Calculated properties

crystal	case	theory	remark	result
otherwise H-covered Si(001)-2×1	reaction H2O(g) → OH* + H* (dissociative adsorption; OH goes to the Si atom and H to the Ge atom) at the two atoms of one dimer (bare Si and bare Ge), 2.36 nm² cell	r2SCAN+rVV10	not checked against measurements	adsorption energy before reaction (negative if bound) -0.80 eV; energy of reaction, from isolated reactants to product -2.44 eV
shorted capacitor of polar (Pca21) Hf0.5Zr0.5O2 (001) on W(110) and under Mo(110)	8 cation planes thick, ordered alloy, bcc W and bcc Mo strained to fit the film, abrupt single-domain model, polarization counted from cubic fluorite, polarized away from the top interface, planes counted from the interface that the polarization points away from	r2SCAN+rVV10	not checked against measurements	out-of-plane polar shift between the cation and anion sublattices at cation layer 2 0.29 Å; out-of-plane polar shift between the cation and anion sublattices at cation layer 3 0.30 Å; out-of-plane polar shift between the cation and anion sublattices at cation layer 4 0.30 Å; out-of-plane polar shift between the cation and anion sublattices at cation layer 5 0.31 Å; out-of-plane polar shift between the cation and anion sublattices at cation layer 6 0.31 Å; out-of-plane polar shift between the cation and anion sublattices at cation layer 7 0.31 Å